Calculated properties

At the r2SCAN level, Mn2Ni9Ge [P4/mmm, no. 123] shows a total magnetic moment per atom of 1.00 μ_B/atom.